Computed values

MgMnCoPt in P-43m
functional: BEEF-vdW
average DOS within approximately ±0.4 eV of the Fermi level: 0.697 states/eV per atom
DOS spin polarization near E_F: 19.97 %
highest spin moment of any atom: 3.175 μ_B